First-principles data

DD-PBE0 on HSE06 geometries run on beta-silicon nitride, C-Ge pair (C(Si)–Ge(Si)), charge +1, spin 1/2, about C1 symmetry, nucleus: Ge with 4 N at 1.80 to 1.90 Å, part of the defect, 3.34 Å from the atom with the most spin finished: CQ(⁷³Ge) = -26.6 MHz, spin density integrated over the atom's Voronoi cell = -0.001 electrons
r2SCAN meta-GGA run on wurtzite GaN in P63mc, Al on Ga's site next to interstitial N, charge +3, C3v symmetry, local vibrational mode: the 6th highest of 6, shared by the defect's Al and N, 2-fold degenerate, in a phonon gap (remark: its lab check passed, but had no case like this) finished: harmonic frequency = 410 cm⁻¹, harmonic vibrational frequency with the defect's ¹⁴N replaced by ¹⁵N = 408 cm⁻¹
PBEsol on HSE06 geometries run on orthorhombic Hf0.5Zr0.5O2(100) on amorphous SiO2, O vacancy with added F (charge +1; 0.4 Å into the orthorhombic Hf0.5Zr0.5O2 from the interface; nearest its centre are F at 0.0 Å, Zr at 2.1 Å and Hf at 2.1 Å) in a stack (remark: atoms' shifts narrowly missed their lab check; one small model of the interface; the alloy is an ordered stand-in) finished: defect-induced initial-state O 1s core-level shift for one atom 3.3 Å from the defect center = 0.19 eV, defect-induced initial-state O 1s binding-energy shift averaged over 2 atoms 3.6 Å from the defect center = 0.15 eV, defect-induced initial-state Si 2p core-level shift for one atom 3.7 Å from the defect center = 0.18 eV
ωB97M-V//ωB97X-D3(BJ) run on gas-phase ligand exchange between SiH2I2 and Ga(CH3)3 to form SiHI2CH3 and GaH(CH3)2 finished: Eckart transmission coefficient for the highest-energy transition state at 100 °C = 1, Eckart transmission coefficient for the highest-energy transition state at 200 °C = 1, Eckart transmission coefficient for the highest-energy transition state at 300 °C = 1, Eckart transmission coefficient for the highest-energy transition state at 400 °C = 1
ωB97X-D3(BJ) run on intermediate of the gas-phase reaction Mo(N(CH3)2)4 + cyclo[NHSiH2NHSiH2] → Mo(NHSiH2NHSiH2N(CH3)2)(N(CH3)2)3, singlet, whose only reacting bonds are the old Mo-N and the old Si-N and the new Si-N, off the path; second reactant: a molecular model of a silazane ring of two Si; surface modeled: silicon nitride finished: Mo–N distance (bond broken in the reaction) = 2.34 Å, Mayer bond order of the reaction's scissile Mo–N bond = 0.27, Si–N distance (bond broken in the reaction) = 1.79 Å, Mayer bond order of the reaction's scissile Si–N bond = 0.94, molybdenum–nitrogen distance for the bond that the reaction forms = 2.50 Å, Mayer bond order for the molybdenum–nitrogen bond established in the course of the reaction = 0.24
RPBE on rescaled rev-vdW-DF2 geometries run on Pd substituting for one Ir atom at a depth of 0.3 Å in Al/Ir-terminated IrAl(110) (remark: the same calculation in rev-vdW-DF2 missed its lab check on pure metals) finished: substitutional energy of Pd at the Ir site (μ_Pd and μ_Ir from the pure solids) = -0.31 eV, segregation energy ΔE_seg referenced to a like site 4.4 Å beneath the surface (negative values favour this site) = -0.71 eV
DD-r2SCAN run on β-gallium(III) oxide in C2/m, Br incorporated on the O sublattice, O site, CN = 3 (Ga), d_avg = 1.91 Å, M = 1 μB (q = +2), 0 μB (q = +1) (remark: one charge is never the lowest (negative U); such values missed their lab check) finished: vertical emission energy for radiative electron capture at charge state +2 = 3.16 eV
r2SCAN on r2SCAN+rVV10 geometries run on hydroxylated α-cristobalite SiO2(101) (single silanols, 4.9 OH/nm²), Sb atom (in C6H18Cl2GeSbSi2; bonded to Ge and 2 Si) of the adsorbed product of the step O-GeCl3* + Sb(SiMe3)3 → O-GeCl2(Sb(SiMe3)2)* + SiMe3Cl (earlier: GeCl4 binds at O-H and loses Cl as HCl), 0.61 nm⁻² coverage (remark: the product may have lower forms) finished: net Bader charge of the antimony atom in the ground state = -0.13 e
DFT (PBEsol) run on Σ25 (710)[001] symmetric tilt grain boundary in β-Sn (remark: not checked against measurements; may depend on the cell's size; the boundary is a wide layer) finished: separation work = 0.81 J/m2
r2SCAN meta-GGA run on amorphous In-Ga-Zn oxide (In:Ga:Zn = 10:1:1), O atom (bonded to 3 In; to 3 In and 1 Ga without the defect; 2.04 Å from the defect) at an O vacancy (charge +2; the missing O was bonded to 2 In and 2 Zn; nearest metals Zn at 2.2 Å, In at 2.3 Å, In at 2.5 Å, Zn at 2.5 Å and In at 3.4 Å) (remark: such values missed their lab check; a learned potential made the glass) finished: ¹⁷O C_Q = 5.60 MHz, ηQ = 0.24
harmonic transition-state theory on optB88-vdW//rev-vdW-DF2 run on CH3OH* → CH3O* + H* on the Si/Ti-terminated C54-TiSi2(131) surface (lattice parameters a < b < c) (remark: the same calculation in rev-vdW-DF2 missed its lab check on barriers) finished: log10 k_fwd (s⁻¹) at 200 °C = 10.0, log10 k_fwd (s⁻¹) at 300 °C = 10.6, log10 k_fwd (s⁻¹) at 400 °C = 10.9, log10 of the backward rate constant in site⁻¹ s⁻¹ at 300 °C and unit coverages = 2.1, log10 of the reactive sticking coefficient at 300 °C = 0.0
HSE06 on r2SCAN geometries run on amorphous Ga-Zn oxide (Ga:Zn = 1:5), Zn atom (bonded to 4 O; to 5 O without the defect; 2.27 Å from the defect) at an O vacancy holding one H (charge +1; as H on metal; the missing O was bonded to 1 Ga and 3 Zn; nearest metals Ga at 1.7 Å, Zn at 2.0 Å, Zn at 2.3 Å, Zn at 2.4 Å and Zn at 3.4 Å) (remark: such values missed their lab check; a learned potential made the glass) finished: ⁶⁷Zn C_Q = -30.6 MHz
LAK on r2SCAN geometries run on amorphous indium gallium zinc oxide with an atomic ratio of In:Ga:Zn = 4:1:1, In atom (bonded to 5 O and 1 H; to 6 O without the defect; 2.08 Å from the defect) at an O vacancy holding one H (charge +1; as H on metal; the missing O was bonded to 4 In; nearest metals In at 2.1 Å, In at 2.2 Å, In at 2.3 Å, In at 2.8 Å and In at 3.8 Å) (remark: such values missed their lab check, which had only other elements; a learned potential made the glass) finished: ¹¹⁵In nuclear quadrupole coupling constant (C_Q) = 247 MHz
HSE06 on r2SCAN geometries run on amorphous In-Ga-Zn oxide (In:Ga:Zn = 3:2:1), Zn atom (bonded to 5 O at 1.95 to 2.20 Å), defect-free, quenched sample 3 (remark: such values missed their lab check; a learned potential made the glass) finished: ⁶⁷Zn C_Q = -14.5 MHz
DFT (PBEsol) run on polar orthorhombic (Pca21) ZrO2 with Ca on 6.25% of the cation sites and compensating vacancies on 3.12% of the O sites, (111) thin film, 0% epitaxial strain, one Zr30Ca2O62 SQS supercell, lowest unconstrained path found for ferroelectric switching of 32 f.u. (remark: not checked against measurements; the polar phase is strongly distorted) finished: polarization reversal barrier = 54.1 meV per formula unit
ωB97M-V/SMD//B3LYP-D4 run on aqueous cleavage of the Ge-Ge bond of Ge(OGeH3)3-GeH3 (a cluster model of germanium under its native oxide) by HF2⁻, 3 additional explicit water molecules, 1 M etchant, associative mechanism (remark: this method missed its lab check; rough, as its top isn't a saddle; ωB97M-V's barriers for Ge and SiGe are far above those from measured etch rates) finished: effective activation Gibbs energy at 25 °C (maximum rise above the lowest preceding minimum, reactants included) = 138.9 kJ mol⁻¹, log10 of the per-bond transition state theory rate in s⁻¹ at 25 °C in 1 M etchant = -11.5, log10 of the bimolecular Eyring rate constant per bond (L mol⁻¹ s⁻¹, 25 °C, dilute limit) = -11.5
r2SCAN meta-GGA run on amorphous oxide of In and Zn in the atomic ratio 2:1, O atom (bonded to 2 In and 1 Zn; 2.77 Å from the defect) at interstitial H (charge -1; as H on metal; nearest metals Zn at 2.0 Å, In at 2.0 Å, Zn at 2.0 Å, Zn at 2.3 Å and Zn at 3.1 Å) (remark: not checked against measurements; a learned potential made the glass; it may ionize in a larger cell; usually not the lowest form at this charge; without the cell's charged background, about 0.2 eV higher per unit of positive charge; with the core hole its sign may differ) finished: initial-state O 1s binding energy relative to the average for oxygen in the defect-free film = -0.70 eV, initial-state O 1s core-level shift (CLS) from the same atom's binding energy in the pristine structure = -0.05 eV
LC-ωPBE-D3(BJ)/SMD//B3LYP-D4 run on the aqueous cleavage of the Si-Si bond of Si(OH)3-SiH2CH3 (a cluster model of carbon-doped silicon) by HF2⁻, 3 further explicit waters, etchant at 1 mol/L, associative path (remark: this method missed its lab check) finished: free energy of the pre-reaction complex with respect to the isolated reactants at 25 °C = 15.7 kJ mol⁻¹, relative Gibbs energy of TS1 (Si-F bond forming and H transfer, 25 °C, separated reactants taken as zero) = 61.2 kJ mol⁻¹, Gibbs free energy of the intermediate (adduct) relative to the separated reactants at 25 °C = 33.8 kJ mol⁻¹, ΔG(TS2) vs. separated reactants (Si-Si breaks, H transfer, 25 °C) = 109.6 kJ mol⁻¹, Gibbs free energy change from the separated reactants to the product complex at 25 °C = -93.4 kJ mol⁻¹
LAK ΔSCF on r2SCAN geometries run on amorphous InGaZnO4 with a low mass density of 5.24 g cm⁻³, In atom (with a share of the trapped electrons; neighbours O at 2.09, 2.19, 2.21 and 2.57 Å; nearest metal In at 2.74 Å; 1.56 Å from the defect) at an O vacancy with one H 3.9 Å away (charge -1; as H on metal; the missing O was bonded to 2 In and 1 Ga; the metals nearest to the vacant site are In at 1.6 Å, In at 2.0 Å, In at 2.9 Å, In at 3.5 Å and Ga at 3.5 Å) (remark: not checked against measurements; a learned potential made the glass; metals trap two of the electrons, and in HSE06 such forms are almost never as stable as charge +1; without the cell's charged background, about 0.2 eV higher per unit of positive charge) finished: In 3d chemical shift in binding energy, referenced to the average of all In sites in the defect-free film = -0.24 eV
DFT (PBEsol) run on monoclinic CuAl in C2/m, randomly distributed substitutional Cl on Cu sites, 6.0 defects per 100 lattice sites, i.e. 12% of the Cu sublattice (remark: the lattice partly rebuilt itself on relaxing) finished: shortest Cl–Cl distance = 2.80 Å, smallest separation between any chlorine atom and its nearest copper neighbour = 2.26 Å, smallest separation between any chlorine atom and its nearest aluminum neighbour = 2.21 Å, shortest Cu–Cu distance = 2.39 Å, smallest separation between any copper atom and its nearest aluminum neighbour = 2.28 Å, shortest Al–Al distance = 2.57 Å
r2SCAN+rVV10 run on clean (001) surface of germanium with 2×1 periodicity, reaction SiH2Br2(g) → SiH2Br* + Br* (dissociative adsorption; the two halves go to facing atoms of two dimer rows) at whichever two nearby dimer atoms give the lowest path (bare Ge and bare Ge), surface supercell of 2.56 nm² (remark: this method missed its lab check on barriers; no saddle was found; the barrier from the intact adsorbed state is unknown) finished: activation energy relative to the initial point of the path = 0.00 eV
ωB97X-D3(BJ) run on transition state of the gas-phase protolysis Cu(iPr-amd) + (CH3)2NNH2 → Cu(CH3N(CH3)NH) + HiPr-amd, singlet path; HiPr-amd: N,N'-diisopropylacetamidine, iPr-amd: N,N'-diisopropylacetamidinate finished: forming H–N bond length = 1.30 Å, Mayer bond index for the forming H-N bond = 0.45
PBEsol at r2SCAN's lattice run on cubic yttria in Ia-3, Al-O pair (Al(Y)–O(i)), charge -2, C1 symmetry, local vibrational mode: the highest of 5, shared by the defect's O and Al (remark: its lab check passed, but had no case like this) finished: harmonic frequency = 756 cm⁻¹
PBEsol on HSE06 geometries run on tetragonal STO, Co incorporated on the Ti sublattice, charge 0, spin 1/2, about C1 symmetry, nucleus: Sr with 12 O at 2.68 to 2.83 Å, 3.33 Å from the atom with the most spin (remark: some of the distortion may be the host's own; the isotropic part lacks core polarization) finished: strontium-87 Fermi-contact hyperfine coupling = -1.59 MHz, dipolar hyperfine coupling constant T of ⁸⁷Sr (A∥ = a_iso + 2T) = -0.50 MHz
optB88-vdW on rev-vdW-DF2 geometries run on (111) face of Si with one Si–H bond per top-layer atom, ordered monolayer of the alkene C8H7F9 (Si-H* + R-CH=CH2 → Si-CH2CH2R*, R = 1H,1H,2H,2H-perfluorohexyl), 3.13 molecules/nm², 2 per cell (remark: this kind of calculation missed its lab check; such changes were mostly too negative) finished: coating-induced work function change Δφ from the vacuum level shift under flat-band conditions = 0.33 eV
rev-vdW-DF2 run on H loss from adsorbed Si3H8 to give SiH3SiH2SiH2* and H* on the Co/Si termination of CoSi(100) in the presence of preadsorbed Si (13.7 atoms nm⁻²), A = 1.17 nm² (remark: this method missed its lab check on clean surfaces' barriers; it binds differently on the clean surface; the clean surface's value is doubtful) finished: coverage-induced shift of the transition-state energy from its clean-surface value, both relative to the gas phase = 3.32 eV
PBEsol on HSE06 geometries run on MgO in Fm-3m, B on Mg's site next to Li on Mg's site, charge +1, spin 1/2, about Cs symmetry, nucleus: Mg with 6 O at 2.00 to 2.20 Å, 2.2 Å from the atom with the most spin (remark: HSE06, which gave the structure, may spread the hole too far; the isotropic part lacks core polarization) finished: ²⁵Mg Fermi contact term a_iso = 2.69 MHz, axial component b of the ²⁵Mg hyperfine tensor (A∥ = A_iso + 2b) = -0.46 MHz
HSE06 ΔSCF on r2SCAN geometries run on h-BN in P63/mmc, C on N's site next to interstitial H, at the measured lattice, charge 0, atom: B with 2 N at 1.44 Å and 1 C at 1.52 Å, 1.5 Å from the defect (remark: such values missed their lab check, which had only other elements) finished: B 1s core-level shift relative to the perfect crystal = -0.77 eV
r2SCAN-D4//ωB97X-D3(BJ) run on the gas-phase ligand exchange GaF3 + In(CH3)3 → Ga(CH3)F2 + In(CH3)2F (remark: not checked against measurements) finished: molar reaction enthalpy ΔrH at T = 298 K = -66.8 kJ mol⁻¹
LDA on r2SCAN+rVV10 geometries run on free-standing (111)-cut slab of CaF₂-type CeO2 (Fm-3m) containing 5 cation planes, 5 HF(ads) per side per cell, cell area 51 Å² (remark: not checked against measurements; some molecules are loosely bound and turn easily; sensitive to the arrangement of H) finished: magnitude of the vacuum-level offset between the two faces = 0.00 eV
r2SCAN+rVV10 on rescaled rev-vdW-DF2 geometries run on layer of O atoms adsorbed on the (110) surface of CoSi2 terminated by Co and Si, 4.9 × 10¹⁴ O atoms/cm² (remark: the same calculation in rev-vdW-DF2 missed its lab check on pure metals) finished: integral adsorption energy per O atom relative to gaseous H2O − H2, negative if exothermic = -1.26 eV
r2SCAN+rVV10 run on adsorbed Cu monomer on compressively strained Pt(111) (3%, biaxial) (remark: not checked against measurements; the program warned about an electronic state) finished: hopping barrier along the easiest diffusion direction = 0.159 eV